DFT results

Compound; System; Method; Remark; Carbon-oxygen distance in the activated complex (bond being broken) [angstrom]; Imaginary frequency of the transition state (magnitude, rigid slab) [cm-1]; q_Bader(ads) at the TS [e]; ZPVE correction to the forward barrier height [eV]
dissociation of adsorbed HCHO into adsorbed CH₂ and O on Cl-precovered Ru(0001) (5.9 Cl atoms per nm²); 1.02 nm² surface supercell; rev-vdW-DF2; -; 1.98; 420; -0.75; -0.08
CF₃C(O)₂CHC(CF₃)O(ads) → hfac(ads) + O(ads) step on the Rh(100) surface; hfac: hexafluoroacetylacetonate; rev-vdW-DF2; the barrier may be too low, as DFT didn't follow the whole path; 2.13; 127; -1.54; -0.05